formula  system  method  remark  result
reaction Mo((CH3)3CN)2(N(CH3)2)2* → Mo(CH3C(CH2)(CH3)N)((CH3)3CN)(N(CH3)2)2* + H* on Mo(110) precovered with 4.6 NH per nm²  1.75 nm² cell  harmonic transition-state theory on r2SCAN+rVV10//rev-vdW-DF2  the same calculation in rev-vdW-DF2 missed its lab check on clean surfaces' barriers; may be too fast, as any rise to the separated fragments isn't counted  decadic logarithm of the forward rate coefficient in s⁻¹ at 200 °C 5.5; decadic logarithm of the forward rate coefficient in s⁻¹ at 300 °C 6.8; decadic logarithm of the forward rate coefficient in s⁻¹ at 400 °C 7.7; log10 of the reactive sticking probability at 300 °C, assuming no blocking by the layer 0.0
loss of PF3 from W(PF3)2 to give W(PF3) in the gas phase  -  ωB97M-V//ωB97X-D3(BJ)  not checked against measurements; a ground state's spin is unsure  bond dissociation energy D_0 1.66 eV
dissociative attachment of a free electron to SiH2BrI (gas phase, products SiHBrI⁻ and H)  -  CCSD(T)//ωB97X-D3(BJ)  not checked against measurements  E_th (thermochemical, 0 K) 1.06 eV
amorphous InGaZnO4 of low density (5.24 g/cm³)  Ga atom (bonded to 4 O; 3.16 Å from the defect) at an O vacancy (charge +2; the missing O was bonded to 1 In and 2 Ga; nearest metals Ga at 1.9 Å, Ga at 2.2 Å, In at 2.7 Å, Ga at 3.2 Å and Zn at 3.5 Å)  LAK on r2SCAN geometries  such values missed their lab check; a learned potential made the glass  ⁷¹Ga quadrupole coupling C_Q (eQV_zz/h) 12.5 MHz